* Ge-site-doped SiGe (F-43m) with 7.3×10²⁰ Cd atoms per cm³ (3.12% of that sublattice), ordered alloy, periodic array of neutral dopants, at the undoped r2SCAN lattice, no spin-orbit coupling: DFT-r2SCAN (remark: not checked against measurements) shift of the valence band maximum on doping, referenced to the host atomic cores 0.347 eV, valence-band-edge spectral weight after doping 72 %, Cd character at the top of the valence band 10 %, ΔEC on doping (host-core aligned) 0.082 eV, Bloch character retained by the conduction band edge 97 %, Cd character at the bottom of the conduction band 1.0 %
* α-quartz SiO₂ (P3₂21), Ge_Si-Vac_O associate, net spin 0 μB at charge +2 and 1 μB at charge +1: DD-r2SCAN (remark: one charge is never the lowest (negative U); an unsure charge correction) configuration-coordinate difference ΔQ between the q = +2 and q = +1 equilibrium geometries 6.69 amu^½ Å, maximum atomic displacement between charge states +2 and +1 0.73 angstrom
* a free-standing (101) film of 6 cation layers cut from tetragonal (P42/nmc) ZrO2, indexed on a 3.6 × 3.6 × 5.2 Å cell, bare, doped with 2 Nd for Zr and 1 O vacancy per 45 Å² cell, dopants in the second cation layer: PBEsol on r2SCAN+rVV10 geometries (remark: the same calculation in r2SCAN+rVV10 missed its lab check; the doped film is only metastable with the dopants in the middle; includes a rearrangement of a face with the dopants in the middle) segregation energy from the film center, negative if favorable -0.421 eV per Nd
* monoclinic ZrO₂, La_Zr-N_O associate, charge -1, spin 1/2, on the O site with 4 Zr at a mean 2.21 Å, about C1 symmetry, nucleus: Zr with 6 O at 2.05 to 2.36 Å and 1 N at 2.19 Å, 2.19 Å from the atom with the most spin: r2SCAN on HSE06 geometries (remark: this charge is never the stable one; the isotropic part lacks core polarization; in a test radical the isotropic part was over 25% off the all-electron value) ⁹¹Zr anisotropic hyperfine coupling constant b (A∥ = a + 2b) -1.09 MHz
* wurtzite GaN (P6₃mc), Fe_Ga-P_N associate, charge +1, spin 2, about C3v symmetry: DFT-HSE06 (remark: may be spin-contaminated) total spin population on the Fe atoms 3.66 electrons, total spin population on the Ga atoms 0.11 electrons, total spin population on the N atoms 0.45 electrons, total spin population on the P atoms -0.21 electrons
* a-In–Ga–Zn–O with cation ratio In:Ga:Zn = 1:4:1, O atom (neighbours Ga at 1.80 Å (which has 4 O), Ga at 1.85 Å (4 O), In at 2.31 Å (6 O)), defect-free, quenched sample 6: HSE06 ΔSCF on r2SCAN geometries (remark: not checked against measurements; a learned potential made the glass) ΔBE(O 1s) relative to the O mean in the defect-free film -0.08 eV
* a C dangling bond (backed by three Si) near the interface of Al2O3 on 4H-SiC(0001), 1.0 Å into the 4H-SiC from interface 2, the C face, (000-1), of 4H-SiC against Al2O3, total charge 0, reaction: C• + H2 → C-H + H: HISS (remark: one path at one site in one model; the dangling bond's spin starts on another atom; an end point may not be fully relaxed; the same calculation in HSE06 missed its lab check) reaction energy from isolated reactants to isolated products 0.28 eV
* a-CaMgSi₂O₆, one Ar atom, at one cell's lowest site, centred 2.59 Å from the nearest atom of the undisturbed glass, closest contact Ar to O 2.83 Å: rev-vdW-DF2 on r2SCAN+rVV10 geometries (remark: not checked against measurements; a learned potential made the glass) solution energy E_sol (gas-phase reference, negative = bound) 0.43 eV